Computed values

Crystal & Space group & Case & experiment & Method & Remark & me* [m_e] \\
\hline
CaMg2Sb2 & P-3m1 & on the lattice of CaMg2Bi2 & - & PBEsol & - & 0.29 \\
Be2HgZn3S6 & P3m1 & - & - & r2SCAN & - & 0.31 \\
CdPbTe2 & I4/mcm & - & - & GLLB-SC & - & 0.24 \\
PtSnS4 & C2/m & -2% (100) biaxial strain & - & PBE+D3(BJ) & - & 0.42 \\
CuCsSe2 & Cmcm & - & - & PBE+D3 & - & 0.52 \\
LN & R-3 & in the LiAsO3 lattice & - & vdW-DF-cx & doubtful & 1.47 \\
ordered Hf0.5Zr0.5SiO4 & P2 & - & - & PBE & - & 1.66 \\
ordered ZrSn0.5Si0.5O4 & I-4m2 & -1% (001) biaxial strain & - & PBEsol & - & 0.73 \\
Pb2ZrTiO6 & R3m & - & - & PBE & - & 1.24 \\
orthorhombic zinc silicon nitride & - & uniaxial strain ε = +1% along [100] & - & r2SCAN+rVV10 & - & 0.34 \\
ordered MoS0.25Se1.75 & Pm & (001) in-plane biaxial strain of +3%, no out-of-plane cell relaxation & - & GFN1-xTB (tight binding) & doubtful: it relaxed to a cell whose proportions differ from the given one's by over 8% & 0.92 \\
silver lanthanum tungstate & C2/m & - & - & PW91 & - & 1.57 \\
ordered Zr0.5Ti0.5Cl4 & P2 & (001) in-plane biaxial strain of +1.5%, no out-of-plane cell relaxation & - & LDA & doubtful & 5.49 \\
manganese dioxide & P42nm & (001) in-plane biaxial strain of -3%, no out-of-plane cell relaxation & - & PBE & - & 1.22 \\
BTO & I4/m & -1% (001) biaxial strain & unstrained BaTiO3 (P4mm): electron mass = 6.5 m_e & AM05 & doubtful & 2.23 \\
BiCuO2 & Immm & -0.75% (010) biaxial strain & - & vdW-DF-C09 & - & 0.33 \\